Calculated properties

compound & case & theory & remark & distance from the attacked P to the double bond's O [Å] & distance between the attacked P and the O of the molecule [Å] & distance between the O of the molecule and the transferred H [Å] & distance from the double bond's O to the transferred H [Å] \\
\hline
borophosphosilicate glass with three B and two P to 14 Si (modelled as Si28B6P4O75) & reaction P=O + H2O → P(OH)-OH of one molecule with one P=O bond, at one 1.46 Å bond picked for a low product, with the attacked P bonded to 4 O, and the double bond's O to 1 P, in the product & r2SCAN+rVV10 & the glass is a bond-switching model; other bonds change too & 3.19 & 1.53 & 2.95 & 0.97 \\
PSG with a 1:8 P:Si atomic ratio (modeled as Si$_{32}$P$_{4}$O$_{74}$) & reaction P=O + H2O → P(OH)-OH of one molecule with one P=O bond, at one 1.46 Å bond picked as typical, with the attacked P bonded to 4 O, and the double bond's O to 1 P, in the product & r2SCAN+rVV10 & the glass is a bond-switching model & 1.70 & 1.60 & 3.13 & 0.97 \\